DFT results

A (010)-oriented surface of Al3NbTi2 (Cmmm) (11.9 Å film) was studied in optB86b-vdW, where its density of states within about 0.2 eV of the Fermi level equals 0.776 states/eV per atom. The (10-10) surface of TiNi2Si6 (P-3m1) (6.4 Å film) was studied in vdW-DF, where its density of states within about 0.2 eV of the Fermi level equals 0.570 states/eV per atom. Within r²SCAN+D3(BJ), Br6CuRu (C2/m) (remark: doubtful) is found to have a density of states within about 0.2 eV of the Fermi level of 0.512 states/eV per atom and a spin polarisation near the Fermi level of 1.95 %. A (100)-oriented surface of ordered PdTeSe0.5S0.5 (P2_1) (12.2 Å film) was studied in BEEF-vdW, where its density of states within about 0.2 eV of the Fermi level equals 0.432 states/eV per atom. A nanosheet of NbS2Se2Sn (C2/m) (2 layers) was studied in r²SCAN, where its density of states within about 0.2 eV of the Fermi level equals 0.435 states/eV per atom. A (010)-oriented surface of NbRh (P2_1/m) (11.4 Å film) was studied in LDA, where its density of states within about 0.2 eV of the Fermi level equals 1.006 states/eV per atom. Within PBEsol, a (111)-oriented surface of Ir2Si (Fm-3m) (12.9 Å film) is found to have a density of states within about 0.2 eV of the Fermi level of 0.837 states/eV per atom. Within r²SCAN, a (010)-oriented surface of AuPt2Zn6 (C2/m) (7.6 Å film) is found to have a density of states within about 0.2 eV of the Fermi level of 0.298 states/eV per atom. Within r²SCAN, a (110)-oriented surface of MoTaW (I4mm) (13.5 Å film) is found to have a density of states within about 0.2 eV of the Fermi level of 0.595 states/eV per atom. CeCoC2 (Cc) was studied in HSE06, where its density of states within about 0.2 eV of the Fermi level equals 0.433 states/eV per atom. The (11-20) surface of Hf3ZrBi2P2 (P3m1) (9.5 Å film) was studied in PBEsol, where its density of states within about 0.2 eV of the Fermi level equals 0.485 states/eV per atom. Nb3Rh7 (C2/m) was studied in r²SCAN+D3(BJ)-ATM, where its density of states within about 0.2 eV of the Fermi level equals 0.678 states/eV per atom. The (100) surface of Au3SbBi2 (Cmcm) (20.4 Å film) was studied in HSE06, where its density of states within about 0.2 eV of the Fermi level equals 0.393 states/eV per atom. Within HSE06, the (100) surface of LaNb2Al4 (I4/mmm) (3.5 Å film) is found to have a density of states within about 0.2 eV of the Fermi level of 0.938 states/eV per atom. SrLa4Se5 (I4/mmm) was studied in HSE06, where its density of states within about 0.2 eV of the Fermi level equals 0.417 states/eV per atom. Within PBEsol, a (110)-oriented surface of NiV (P4/mmm) (8.8 Å film) is found to have a density of states within about 0.2 eV of the Fermi level of 1.276 states/eV per atom. Within PBEsol, a (11-20)-oriented surface of ordered Ba0.5Ca0.5CuSi (P-3m1) (4.1 Å film) is found to have a density of states within about 0.2 eV of the Fermi level of 1.147 states/eV per atom. ordered In0.8Ga0.2Te (Immm) was studied in r²SCAN+SOC (remark: doubtful), where its density of states within about 0.2 eV of the Fermi level equals 0.446 states/eV per atom. AgIn (P21/m) was studied in MS-PBEl, where its density of states within about 0.2 eV of the Fermi level equals 0.286 states/eV per atom and its mean Fermi velocity equals 11.29 10⁵ m/s. A (001)-oriented surface of CoFe4 (Fmmm) (9.9 Å film) was studied in r²SCAN+rVV10, where its density of states within about 0.2 eV of the Fermi level equals 0.679 states/eV per atom, its spin polarisation near the Fermi level equals -60.80 % and its largest spin moment on one atom equals 2.937 μB. Within r²SCAN, the (10-10) surface of Ni2AgIn (P-3m1) (5.8 Å film) is found to have a density of states within about 0.2 eV of the Fermi level of 0.954 states/eV per atom. Within PBEsol, the (010) surface of Bi3AsSe2 (C2/c) (6.9 Å film) (remark: doubtful) is found to have a density of states within about 0.2 eV of the Fermi level of 0.405 states/eV per atom. A (101)-oriented surface of GaNb4Sb2 (I4/mcm) (11.2 Å film) was studied in HSE06, where its density of states within about 0.2 eV of the Fermi level equals 0.410 states/eV per atom. Within r²SCAN+SOC, SnV (P6/mmm) (remark: doubtful: the average over energy may be far from the value at the Fermi level itself, and can even change the other way) is found to have a density of states within about 0.2 eV of the Fermi level of 0.763 states/eV per atom. A (11-20)-oriented surface of CuGeU (P-6m2) (4.1 Å film) was studied in LDA+SOC, where its density of states within about 0.2 eV of the Fermi level equals 2.723 states/eV per atom. A (110)-oriented surface of BiSn2Sr2 (Cmmm) (8.7 Å film) was studied in HISS, where its density of states within about 0.2 eV of the Fermi level equals 0.451 states/eV per atom. A (100)-oriented surface of RuScTa2 (Immm) (9.5 Å film) was studied in r²SCAN, where its density of states within about 0.2 eV of the Fermi level equals 1.002 states/eV per atom. Within MVS, a (110)-oriented surface of BiGaSn (I4mm) (12.2 Å film) (remark: doubtful) is found to have a density of states within about 0.2 eV of the Fermi level of 0.405 states/eV per atom. A (010)-oriented surface of Hf3Mo2Pd (Cmmm) (6.9 Å film) was studied in LDA, where its density of states within about 0.2 eV of the Fermi level equals 1.094 states/eV per atom. Within r²SCAN, a (110)-oriented surface of MnRhTe (F-43m) (6.4 Å film) is found to have a density of states within about 0.2 eV of the Fermi level of 0.417 states/eV per atom, a spin polarisation near the Fermi level of 73.92 % and a largest spin moment on one atom of 4.083 μB. Within r²SCAN+SOC, a (110)-oriented surface of Mo2TaW (P4/mmm) (9.0 Å film) is found to have a density of states within about 0.2 eV of the Fermi level of 0.691 states/eV per atom. The (001) surface of W6Mo (Fmmm) (15.6 Å film) was studied in r²SCAN, where its density of states within about 0.2 eV of the Fermi level equals 0.597 states/eV per atom.